First-principles data

Within r2SCAN+rVV10, a slab model of the monoclinic HfO$_{2}$ (001) surface (P21/c, free-standing, 6 cation layers) (top and bottom surfaces each with 1 × (3 O exchanged for 2 N) per 26 Å² cell) (remark: not checked against measurements; the k-mesh can miss a band edge) is found to have a mean electron affinity χ of the two faces, referenced to the bulk conduction band minimum of 3.54 eV.
Within one-shot HSE06 on r2SCAN+rVV10 orbitals and geometries, a free-standing ZrO$_{2}$ slab (parent phase: tetragonal P42/nmc, orientation: (110), cation layers: 8) (indices referred to a 3.6 × 3.6 × 5.2 Å cell, in-plane lattice parameters optimized, as-cut areas used, clean surfaces) (remark: not checked against measurements; the k-mesh can miss a band edge) is found to have a mean electron affinity χ of the two faces, referenced to the bulk conduction band minimum of 3.10 eV.